First-principles data

As1 Co1 Fe1 in P-62m; rSCAN; total magnetic moment per atom 1.00 Bohr magnetons per atom
Bi1 P1 Rb2 Sn2 in P3m1; HSE06; formation energy -0.27 eV atom⁻¹
C2H6O6 in P21/c, at 1.5 GPa; rVV10 (remark: doubtful); average electron effective mass 3.98 m_0
Au1 Cd1 Y2 in Fm-3m; SCAN+rVV10; formation energy -0.79 eV atom⁻¹